Formula; Symmetry; System; Method; Result
Ti6TaRu7; R-3; (8-3-52) surface; r2SCAN; surface energy γ 2.93 J/m2
Hg3Ga2S6; P21; -; r2SCAN; "Eb (hydrogenic donor) 11.3 meV; hydrogenic donor radius 43.0 Å; ε_static (point-charge screening) 14.8"
CoCuAl2; Cmme; -; RPA on RPBE's orbitals, for r²SCAN's lowest face; E_surf (RPA) 1.76 J/m2
SrBi3; Pm-3m; -; r²SCAN+rVV10; "shear modulus 14 GPa; Young modulus 38 GPa"
LiCdInI4; Pnma; -; HSE06; "theoretical minimum vertical gap between the valence and conduction bands 2.91 eV; bandgap calculated with spin–orbit coupling (SOC) 2.56 eV"
RbK2SeF; Pna21; -; HSE06; theoretical VBM–CBM gap 3.13 eV
Sr13LuCu27PdO28; P1; -; B3LYP; net spin moment 0.00 Bohr magnetons per atom
Cu2Al2Si5Se10; C2; -; HSE06; theoretical VBM–CBM gap 2.09 eV